compound, system, method, remark, isotropic ²⁹Si hyperfine coupling a [MHz], axial ²⁹Si hyperfine coupling b (A∥ = a + 2b) [MHz]
4H-CSi, "Ru(Si), 4H polytype, charge +1, spin 1/2, on the hexagonal site of Si, about C1 symmetry, nucleus: Si with 4 C at 1.88 to 1.91 Å, 3.11 Å from the atom with the most spin", PBEsol on HSE06 geometries, sensitive to the k-mesh; the isotropic part lacks core polarization, -20.3, -4.01